## RhMgSr in P4/nmm
r²SCAN results
elastic shear modulus: 22.0 GPa
elastic modulus: 56.3 GPa
Poisson's ratio: 0.28
volumetric mass density: 4.97 g cm⁻³
hydrostatic bulk modulus: 41.7 GPa
universal anisotropy factor A$_{U}$: 0.82

## Sr3NiC4 in C2/m
r²SCAN results
elastic shear modulus: 23.8 GPa
elastic modulus: 62.6 GPa
Poisson's ratio: 0.32
volumetric mass density: 4.25 g cm⁻³
hydrostatic bulk modulus: 54.8 GPa
universal anisotropy factor A$_{U}$: 5.6